Simulation summary

| Formula | Symmetry | System | Method | Remark | Result |
|---|---|---|---|---|---|
| ScP2S6 | R3, #146 | temp. 300 K | r2SCAN+rVV10 | metallic, and in good metals electrons carry most of the heat; the lattice part leaves out scattering by electrons, so may be too high | lattice thermal conductivity within one 100 nm grain (a) 2.8 W/(m K); lattice thermal conductivity within one 100 nm grain (b) 2.8 W/(m K); lattice thermal conductivity within one 100 nm grain (c) 0.83 W/(m K) |
| GdZnAsO | P4/nmm, #129 | - | r2SCAN meta-GGA | - | rms displacement along one axis at 0 K (Gd) 0.033 Å; rms displacement along one axis at 0 K (Zn) 0.048 Å; rms displacement along one axis at 0 K (As) 0.043 Å; rms displacement along one axis at 0 K (O) 0.054 Å |